Calculated properties

Al$_{2}$Ga$_{2}$GeO$_{8}$ (space group C2/m) by r2SCAN meta-GGA (remark: without LO-TO splitting) -> highest zone-center phonon 845 cm⁻¹
BaTiO3 (space group C2/c), at 300 K by r2SCAN meta-GGA -> lattice thermal conductivity 1.6 W/(m K), isotopically pure lattice thermal conductivity 1.6 W/(m K), lattice thermal conductivity in 100 nm grains 1.5 W/(m K), lattice thermal diffusivity 0.77 mm²/s, isochoric heat capacity 2.09 MJ/(m³ K), heat capacity weighted anharmonic linewidth percent of frequency 4.4; vs experiment: BaTiO3 (P4mm): thermal conductivity = 3 W/(m K) (ceramic)
Al$_{3}$GaAs$_{4}$ (space group P-43m), at 600 K by r2SCAN meta-GGA -> cubic forces at classical thermal displacements percent of harmonic 22, four phonon percent of heat carrying phonons scattering 20, tunnelling percent of conductivity 1
Mg2MnSe3 (space group Imm2) by r2SCAN+rVV10 and HSE06 -> elastic constant (C11) 78.6 GPa, elastic constant (C12) 31.7 GPa, elastic constant (C13) 46.0 GPa, elastic constant (C22) 78.8 GPa, elastic constant (C23) 46.5 GPa, elastic constant (C33) 64.6 GPa